Computed values

We ran optB88-vdW//r2SCAN+rVV10 on the reaction [C6H6N]* + GaCl3 → Cl* + [C6H6N]GaCl2 at a full inhibitor layer of aniline (bound by aniline + OH* → C6H6N* + H2O; 4.2 per nm²) on amorphous HfO2 with 6.7 OH per nm² (1.19 nm² cell) (remark: not checked against measurements; in the adsorbed product the ligand only bridges to the surface; one patch of a glass that a learned potential made) and found that its reaction energy with the products still adsorbed, referenced to the separated reactants is -1.22 eV.